Task: estimate the DFT-r2SCAN result for Nb4CuSiSb2 (#140).
Answer: ΔE_f -0.39 eV/atom